DFT results

Task: estimate the DFT-PBE result for tetragonal SnAuAg (I4/mmm, tetragonal).
Answer: density of states within about 0.2 eV of the Fermi level 0.348 states/eV per atom

Q: What does DFT (LDA) give for orthorhombic BN (Fmm2, orthorhombic) (remark: doubtful: it includes the strain energy of another functional's geometry)?
A: The energy relative to the P63/mmc structure is 0.15 meV/atom.

Q: What does PET-MAD-S 1.6 (machine-learned potential) give for InBN2 (P-4m2) (+1.5% uniaxial strain along [110], other dimensions held)?
A: The lowest optical phonon at the zone centre (negative if imaginary) is 241.4 cm⁻¹.

Q: What does LAK give for cubic TiN (Fm-3m, cubic) (using the ScN cell parameters)?
A: The density of states within about 0.2 eV of the Fermi level is 0.557 states/eV per atom and the mean Fermi velocity is 5.716 10⁵ m/s.

Q: What does DFT-PBEsol give for rhombohedral Li4AsF (R-3m, rhombohedral)?
A: The volume is 13.0 Å³/atom.

Q: What does DFT-PBEsol give for a 2D sheet of GaS (+0.8% uniaxial strain along the shortest lattice vector)?
A: The electron affinity is 3.75 eV.

Q: What does DFT-PBE give for monoclinic Al8In2P5Sb5 (Cm, monoclinic) (under uniaxial strain of +4.5% in the [010] direction, other dimensions fixed)?
A: The hole mass (harmonic mean over directions) is 0.346 m_e, the energy relative to the unstrained cell is 16.65 meV/atom and the uniaxial stress, positive in tension is 4.362 GPa.

Q: What does WC give for orthorhombic HfAl2CaO6 (Imm2, orthorhombic)?
A: The calculated smallest direct gap is 4.187 eV.

Task: estimate the PBEsol+D3(BJ) result for a 2D sheet of BiI3.
Answer: electron affinity 3.83 eV

Q: What does PET-MAD-S 1.6 (machine-learned potential) give for trigonal Ga2InP3 (P3m1, trigonal)?
A: The volume is 22.0 Å³/atom.

Q: What does PBE+D3(BJ) give for a 2D sheet of Sb2Te3 (biaxial in-plane strain ε = +0.5%)?
A: The energy relative to the unstrained cell is 0.241 meV/atom and the mean in-plane stress, positive in tension is 0.396 N/m.

Task: estimate the DFT-HSE06 result for scheelite-type TcKO4 (I41/a, tetragonal) (P = 12 GPa).
Answer: calculated band gap 4.43 eV

Task: estimate the DFT-r2SCAN result for AlB2-type TiB2 (P6/mmm) (+3.38% shear strain between [0001] and [1-100]).
Answer: density of states within about 0.2 eV of the Fermi level 0.125 states/eV per atom, energy relative to the unstrained cell 8.006 meV/atom and shear stress 8.903 GPa

Q: What does DFT-PBEsol give for hexagonal Bi3AlMn2 (P-6m2, hexagonal) (P = 9 GPa)?
A: The calculated band gap is 0.00 eV.

Task: estimate the GLLB-SC result for hexagonal ZnSe (-3% (0001) biaxial strain).
Answer: hole mass (harmonic mean over directions) 0.312 m_e
Experimentally, unstrained ZnSe (zincblende, F-43m) has a hole mass of 0.6 m_e (300 K).

Task: estimate the DFT-PBEsol result for Mg3Zn4S3Se4 (Imm2).
Answer: volume 22.5 Å³/atom